Q: What does r²SCAN give for Ca$_{2}$AgCoN$_{2}$ [Pmmm]?
A: The atomic volume is 16 A^3/atom.